Relaxed structures from a DFT study of Os on W's site at the ⟨100⟩ edge dislocation in W (Im-3m)

They can include metastable forms and reference structures, such as a clean host or a free molecule. Learned potentials proposed many of the starting structures, and made any amorphous part.

The defect in the dipole's cell (OsW587), relaxed in PBEsol with the first 380 atoms held:
588
Lattice="33.445 0 0 0.0809 31.2054 2.2307 0 0 8.9226" pbc="T T T"
W 2.45 0.112 2.232
W 15.821 0.064 2.232
W 5.795 0.27 2.232
W 12.425 0.322 2.232
W 9.115 0.389 2.233
W 24.232 1.835 2.231
W 20.968 1.888 2.232
W 27.504 1.912 2.231
W 30.802 2.045 2.232
W 17.658 2.068 2.232
W 0.664 2.185 2.232
W 3.999 2.333 2.232
W 14.274 2.309 2.232
W 7.396 2.539 2.232
W 10.779 2.627 2.232
W 22.636 4.068 2.231
W 25.859 4.076 2.231
W 19.402 4.161 2.232
W 29.096 4.163 2.231
W 16.137 4.323 2.232
W 32.348 4.284 2.231
W 2.171 4.414 2.232
W 12.809 4.541 2.233
W 5.481 4.56 2.232
W 8.957 4.834 2.232
W 21.084 6.326 2.231
W 24.266 6.288 2.231
W 27.449 6.329 2.231
W 17.896 6.437 2.232
W 30.641 6.422 2.231
W 0.392 6.541 2.232
W 14.69 6.59 2.232
W 3.595 6.667 2.232
W 11.393 6.681 2.233
W 6.807 6.814 2.232
W 22.718 8.534 2.231
W 25.854 8.534 2.232
W 19.59 8.608 2.232
W 28.993 8.598 2.231
W 16.487 8.743 2.232
W 32.126 8.707 2.232
W 1.792 8.837 2.232
W 13.454 8.913 2.232
W 4.85 8.987 2.232
W 7.802 9.185 2.233
W 10.563 9.183 2.232
W 21.205 10.814 2.231
W 24.3 10.77 2.231
W 27.401 10.803 2.231
W 18.135 10.932 2.232
W 30.495 10.9 2.231
W 0.12 11.032 2.232
W 15.109 11.109 2.232
W 3.159 11.185 2.232
W 12.132 11.34 2.232
W 6.156 11.366 2.233
W 9.147 11.52 2.232
W 31.969 13.237 2.232
W 16.683 13.304 2.232
W 1.557 13.392 2.232
W 13.679 13.516 2.232
W 4.576 13.559 2.232
W 7.603 13.698 2.233
W 10.657 13.694 2.232
W 33.437 15.603 2.232
W 3.022 15.76 2.233
W 6.063 15.893 2.233
W 9.124 15.944 2.233
W 12.184 15.875 2.233
W 1.46 17.969 2.232
W 4.512 18.101 2.233
W 13.72 18.072 2.232
W 7.584 18.179 2.233
W 10.661 18.172 2.233
W 2.935 20.306 2.233
W 6.028 20.403 2.233
W 9.13 20.437 2.233
W 12.224 20.392 2.233
W 4.436 22.608 2.233
W 7.576 22.673 2.232
W 10.712 22.672 2.233
W 2.789 24.784 2.233
W 5.981 24.877 2.233
W 9.164 24.918 2.233
W 12.345 24.88 2.233
W 1.082 26.922 2.233
W 4.334 27.044 2.233
W 14.027 27.045 2.232
W 7.571 27.131 2.233
W 10.794 27.138 2.233
W 32.765 29.021 2.232
W 15.771 29.138 2.232
W 2.628 29.161 2.232
W 5.926 29.295 2.233
W 12.462 29.318 2.232
W 9.198 29.371 2.233
W 17.608 31.142 2.232
W 30.98 31.095 2.232
W 0.782 0.036 4.463
W 4.119 0.189 4.463
W 14.101 0.205 4.463
W 7.46 0.346 4.463
W 10.766 0.388 4.463
W 22.601 1.844 4.462
W 25.863 1.861 4.462
W 19.317 1.969 4.462
W 29.15 1.976 4.462
W 32.454 2.115 4.462
W 15.971 2.182 4.463
W 2.324 2.257 4.463
W 5.684 2.424 4.463
W 12.457 2.529 4.462
W 9.075 2.605 4.463
W 21.022 4.102 4.462
W 24.245 4.059 4.462
W 27.475 4.113 4.462
W 17.77 4.238 4.462
W 30.719 4.221 4.462
W 0.532 4.348 4.462
W 14.488 4.428 4.463
W 3.808 4.481 4.462
W 7.179 4.674 4.463
W 10.594 4.912 4.462
W 22.674 6.297 4.462
W 25.855 6.3 4.462
W 19.489 6.374 4.462
W 29.042 6.37 4.462
W 16.29 6.512 4.463
W 32.237 6.48 4.462
W 1.988 6.603 4.462
W 5.187 6.731 4.463
W 13.061 6.655 4.463
W 8.479 6.904 4.462
W 24.284 8.525 4.462
W 21.151 8.563 4.462
W 27.423 8.559 4.462
W 30.56 8.65 4.462
W 18.032 8.67 4.462
W 0.24 8.77 4.463
W 14.951 8.826 4.463
W 3.329 8.908 4.463
W 11.968 9.009 4.462
W 6.335 9.067 4.464
W 9.197 9.36 4.463
W 22.75 10.782 4.462
W 25.85 10.777 4.462
W 28.95 10.845 4.462
W 19.666 10.865 4.462
W 16.614 11.014 4.463
W 32.033 10.962 4.462
W 1.644 11.107 4.463
W 13.614 11.212 4.463
W 4.661 11.273 4.463
W 7.637 11.475 4.463
W 10.658 11.481 4.463
W 0.043 13.313 4.463
W 15.179 13.408 4.463
W 3.068 13.475 4.463
W 6.085 13.639 4.463
W 12.176 13.619 4.463
W 9.13 13.722 4.463
W 1.507 15.683 4.463
W 4.54 15.831 4.463
W 13.7 15.797 4.463
W 7.59 15.933 4.464
W 10.656 15.926 4.463
W 2.984 18.04 4.463
W 12.194 18.133 4.463
W 6.046 18.15 4.464
W 9.123 18.187 4.464
W 4.48 20.361 4.463
W 7.579 20.429 4.463
W 10.68 20.424 4.464
W 2.869 22.557 4.463
W 6.007 22.647 4.463
W 12.279 22.643 4.463
W 9.146 22.681 4.463
W 4.387 24.836 4.464
W 7.574 24.906 4.463
W 10.756 24.91 4.463
W 2.711 26.986 4.463
W 5.955 27.093 4.463
W 9.185 27.148 4.463
W 12.408 27.104 4.463
W 0.975 29.091 4.463
W 4.28 29.231 4.463
W 14.113 29.237 4.463
W 7.566 29.345 4.463
W 10.829 29.363 4.463
W 32.647 31.17 4.463
W 2.45 0.112 6.693
W 15.821 0.064 6.694
W 5.795 0.27 6.694
W 12.425 0.322 6.694
W 9.115 0.389 6.694
W 24.232 1.835 6.693
W 20.968 1.888 6.693
W 27.504 1.912 6.693
W 30.802 2.045 6.693
W 17.658 2.068 6.693
W 0.664 2.185 6.693
W 3.999 2.333 6.693
W 14.274 2.309 6.694
W 7.396 2.539 6.694
W 10.779 2.627 6.694
W 22.636 4.068 6.693
W 25.859 4.076 6.693
W 19.402 4.161 6.693
W 29.096 4.163 6.693
W 16.137 4.323 6.693
W 32.348 4.284 6.693
W 2.171 4.414 6.693
W 12.809 4.541 6.694
W 5.481 4.56 6.694
W 8.957 4.834 6.694
W 21.084 6.326 6.693
W 24.266 6.288 6.693
W 27.449 6.329 6.693
W 17.896 6.437 6.693
W 30.641 6.422 6.693
W 0.392 6.541 6.693
W 14.69 6.59 6.693
W 3.595 6.667 6.693
W 11.393 6.681 6.694
W 6.807 6.814 6.693
W 22.718 8.534 6.693
W 25.854 8.534 6.693
W 19.59 8.608 6.693
W 28.993 8.598 6.693
W 16.487 8.743 6.693
W 32.126 8.707 6.693
W 1.792 8.837 6.693
W 13.454 8.913 6.693
W 4.85 8.987 6.694
W 7.802 9.185 6.694
W 10.563 9.183 6.694
W 21.205 10.814 6.693
W 24.3 10.77 6.692
W 27.401 10.803 6.693
W 18.135 10.932 6.693
W 30.495 10.9 6.693
W 0.12 11.032 6.693
W 15.109 11.109 6.693
W 3.159 11.185 6.693
W 12.132 11.34 6.693
W 6.156 11.366 6.694
W 9.147 11.52 6.694
W 31.969 13.237 6.693
W 16.683 13.304 6.693
W 1.557 13.392 6.693
W 13.679 13.516 6.694
W 4.576 13.559 6.694
W 7.603 13.698 6.694
W 10.657 13.694 6.694
W 33.437 15.603 6.694
W 3.022 15.76 6.694
W 6.063 15.893 6.694
W 9.124 15.944 6.694
W 12.184 15.875 6.694
W 1.46 17.969 6.694
W 4.512 18.101 6.694
W 13.72 18.072 6.694
W 7.584 18.179 6.694
W 10.661 18.172 6.694
W 2.935 20.306 6.694
W 6.028 20.403 6.694
W 9.13 20.437 6.694
W 12.224 20.392 6.694
W 4.436 22.608 6.694
W 7.576 22.673 6.694
W 10.712 22.672 6.694
W 2.789 24.784 6.694
W 5.981 24.877 6.694
W 9.164 24.918 6.694
W 12.345 24.88 6.694
W 1.082 26.922 6.694
W 4.334 27.044 6.694
W 14.027 27.045 6.694
W 7.571 27.131 6.694
W 10.794 27.138 6.694
W 32.765 29.021 6.693
W 15.771 29.138 6.694
W 2.628 29.161 6.694
W 5.926 29.295 6.694
W 12.462 29.318 6.694
W 9.198 29.371 6.694
W 17.608 31.142 6.693
W 30.98 31.095 6.693
W 0.782 0.036 8.924
W 4.119 0.189 8.924
W 14.101 0.205 8.925
W 7.46 0.346 8.925
W 10.766 0.388 8.925
W 22.601 1.844 8.924
W 25.863 1.861 8.924
W 19.317 1.969 8.924
W 29.15 1.976 8.924
W 32.454 2.115 8.924
W 15.971 2.182 8.924
W 2.324 2.257 8.924
W 5.684 2.424 8.925
W 12.457 2.529 8.924
W 9.075 2.605 8.925
W 21.022 4.102 8.924
W 24.245 4.059 8.924
W 27.475 4.113 8.924
W 17.77 4.238 8.924
W 30.719 4.221 8.924
W 0.532 4.348 8.924
W 14.488 4.428 8.925
W 3.808 4.481 8.924
W 7.179 4.674 8.924
W 10.594 4.912 8.924
W 22.674 6.297 8.924
W 25.855 6.3 8.924
W 19.489 6.374 8.924
W 29.042 6.37 8.923
W 16.29 6.512 8.924
W 32.237 6.48 8.924
W 1.988 6.603 8.924
W 5.187 6.731 8.925
W 13.061 6.655 8.925
W 8.479 6.904 8.924
W 24.284 8.525 8.924
W 21.151 8.563 8.924
W 27.423 8.559 8.924
W 30.56 8.65 8.924
W 18.032 8.67 8.924
W 0.24 8.77 8.924
W 14.951 8.826 8.924
W 3.329 8.908 8.924
W 11.968 9.009 8.924
W 6.335 9.067 8.925
W 9.196 9.36 8.925
W 22.75 10.782 8.924
W 25.85 10.777 8.924
W 28.95 10.845 8.924
W 19.666 10.865 8.924
W 16.614 11.014 8.925
W 32.033 10.962 8.924
W 1.644 11.107 8.925
W 13.614 11.212 8.924
W 4.661 11.273 8.925
W 7.637 11.475 8.925
W 10.658 11.481 8.925
W 0.043 13.313 8.925
W 15.179 13.408 8.924
W 3.068 13.475 8.924
W 6.085 13.639 8.925
W 12.176 13.619 8.925
W 9.13 13.722 8.925
W 1.507 15.683 8.924
W 4.54 15.831 8.924
W 13.7 15.797 8.924
W 7.59 15.933 8.924
W 10.656 15.926 8.924
W 2.984 18.04 8.924
W 12.194 18.133 8.924
W 6.046 18.15 8.924
W 9.123 18.187 8.924
W 4.48 20.361 8.924
W 7.579 20.429 8.924
W 10.68 20.424 8.924
W 2.869 22.557 8.924
W 6.007 22.647 8.924
W 12.279 22.643 8.924
W 9.146 22.681 8.924
W 4.387 24.836 8.924
W 7.574 24.906 8.924
W 10.756 24.91 8.924
W 2.711 26.986 8.924
W 5.955 27.093 8.924
W 9.185 27.148 8.924
W 12.408 27.104 8.924
W 0.975 29.091 8.924
W 4.28 29.231 8.924
W 14.113 29.237 8.924
W 7.566 29.345 8.924
W 10.829 29.363 8.924
W 32.647 31.17 8.924
W 22.768 13.036 2.231
W 25.845 13.028 2.232
W 19.71 13.137 2.232
W 28.917 13.105 2.231
W 21.245 15.335 2.232
W 24.305 15.264 2.232
W 27.367 15.31 2.232
W 30.408 15.445 2.232
W 18.22 15.508 2.232
W 15.211 15.704 2.232
W 22.773 17.519 2.23
W 25.827 17.509 2.23
W 28.854 17.647 2.232
W 19.754 17.7 2.233
W 31.872 17.815 2.232
W 16.75 17.906 2.232
W 24.288 19.689 2.222
W 27.272 19.839 2.228
W 21.312 19.884 2.229
W 30.269 20.021 2.231
W 18.33 20.103 2.231
W 33.308 20.175 2.232
W 15.298 20.276 2.232
W 25.629 22.024 2.244
W 22.896 22.056 2.22
W 28.57 22.221 2.233
W 19.997 22.299 2.233
W 31.633 22.37 2.233
W 1.301 22.499 2.232
W 16.95 22.465 2.232
W 13.842 22.598 2.232
W 26.606 24.389 2.225
W 22.021 24.53 2.248
W 29.828 24.539 2.231
W 18.741 24.617 2.23
W 33.036 24.666 2.232
W 15.533 24.768 2.232
W 24.471 26.365 2.23
W 27.943 26.644 2.23
W 20.61 26.674 2.23
W 31.255 26.791 2.232
W 17.291 26.883 2.231
W 22.651 28.576 2.231
W 26.031 28.665 2.23
W 19.151 28.9 2.23
W 29.426 28.872 2.231
W 24.314 30.816 2.231
W 21.005 30.885 2.232
W 27.633 30.935 2.231
W 24.306 13.019 4.462
W 21.235 13.074 4.462
W 27.383 13.055 4.462
W 18.192 13.213 4.462
W 30.446 13.166 4.462
W 22.773 15.283 4.462
W 25.838 15.274 4.462
W 19.73 15.415 4.462
W 28.89 15.374 4.462
W 31.923 15.523 4.463
W 16.716 15.606 4.462
W 24.3 17.491 4.462
W 21.256 17.594 4.462
W 27.344 17.566 4.462
W 30.363 17.731 4.462
W 18.254 17.805 4.462
W 33.387 17.894 4.462
W 15.239 17.997 4.463
W 22.775 19.733 4.462
W 25.795 19.732 4.462
W 28.769 19.933 4.462
W 19.825 20.005 4.463
W 31.784 20.1 4.462
W 1.395 20.244 4.463
W 16.821 20.195 4.462
W 13.766 20.341 4.463
W 24.238 21.834 4.462
W 27.103 22.14 4.461
W 21.474 22.213 4.463
W 30.104 22.298 4.462
W 18.481 22.384 4.463
W 33.19 22.437 4.463
W 15.399 22.537 4.463
W 24.941 24.299 4.463
W 28.24 24.478 4.462
W 20.361 24.557 4.462
W 31.437 24.604 4.463
W 1.191 24.727 4.463
W 17.139 24.695 4.462
W 13.941 24.833 4.463
W 22.845 26.283 4.463
W 26.245 26.529 4.462
W 29.617 26.726 4.463
W 18.936 26.782 4.462
W 32.896 26.858 4.463
W 15.658 26.968 4.463
W 24.355 28.6 4.462
W 20.973 28.678 4.463
W 27.743 28.782 4.462
W 31.103 28.949 4.462
W 17.456 29.026 4.462
W 22.663 30.817 4.462
W 25.968 30.86 4.462
W 19.329 31.001 4.462
W 29.309 31.017 4.462
W 22.768 13.036 6.693
W 25.845 13.028 6.693
W 19.71 13.137 6.693
W 28.917 13.105 6.693
W 21.245 15.334 6.692
W 24.305 15.264 6.692
W 27.367 15.31 6.691
W 30.408 15.445 6.693
W 18.221 15.508 6.693
W 15.211 15.704 6.693
W 22.773 17.519 6.694
W 25.827 17.509 6.694
W 28.854 17.647 6.692
W 19.754 17.7 6.692
W 31.872 17.815 6.693
W 16.75 17.906 6.693
W 24.287 19.69 6.702
W 27.272 19.839 6.695
W 21.311 19.884 6.696
W 30.269 20.021 6.694
W 18.33 20.103 6.694
W 33.308 20.175 6.693
W 15.298 20.276 6.693
W 25.629 22.024 6.679
W 22.896 22.057 6.703
W 28.57 22.221 6.691
W 19.997 22.299 6.692
W 31.633 22.37 6.692
W 1.301 22.5 6.694
W 16.95 22.465 6.692
W 13.841 22.598 6.694
W 26.606 24.389 6.7
W 22.021 24.53 6.675
W 29.828 24.539 6.694
W 18.741 24.618 6.695
W 33.036 24.666 6.694
W 15.533 24.768 6.693
W 24.471 26.365 6.694
W 27.943 26.644 6.694
W 20.61 26.674 6.693
W 31.255 26.791 6.694
W 17.291 26.883 6.693
W 22.651 28.576 6.693
W 26.031 28.665 6.694
W 19.151 28.9 6.694
W 29.426 28.872 6.694
W 24.314 30.816 6.693
W 21.005 30.885 6.693
W 27.633 30.935 6.694
W 24.306 13.019 8.923
W 21.235 13.074 8.924
W 27.383 13.055 8.923
W 18.192 13.213 8.924
W 30.446 13.166 8.924
W 22.772 15.282 8.923
W 25.838 15.271 8.923
W 19.73 15.414 8.923
W 28.89 15.373 8.923
W 31.922 15.524 8.924
W 16.716 15.606 8.924
W 24.299 17.483 8.923
W 21.252 17.589 8.923
W 27.351 17.554 8.923
W 30.364 17.731 8.924
W 18.253 17.805 8.924
W 33.387 17.895 8.923
W 15.24 17.997 8.924
W 22.769 19.723 8.924
W 25.8 19.717 8.923
W 28.765 19.935 8.923
W 19.825 20.007 8.924
W 31.783 20.102 8.924
W 1.396 20.245 8.924
W 16.821 20.197 8.924
W 13.765 20.342 8.924
Os 24.281 21.792 8.923
W 27.07 22.135 8.923
W 21.513 22.204 8.924
W 30.088 22.299 8.924
W 18.499 22.385 8.924
W 33.186 22.437 8.924
W 15.405 22.537 8.924
W 24.879 24.265 8.924
W 20.374 24.548 8.923
W 28.231 24.473 8.923
W 31.437 24.602 8.924
W 1.192 24.727 8.924
W 17.14 24.694 8.924
W 13.941 24.832 8.924
W 22.847 26.271 8.924
W 26.233 26.514 8.924
W 29.615 26.722 8.924
W 18.939 26.777 8.923
W 32.895 26.858 8.924
W 15.659 26.968 8.924
W 24.351 28.598 8.923
W 20.974 28.677 8.924
W 27.734 28.775 8.923
W 31.102 28.949 8.924
W 17.458 29.025 8.924
W 22.663 30.818 8.923
W 25.969 30.86 8.924
W 19.329 31.001 8.923
W 29.309 31.016 8.924
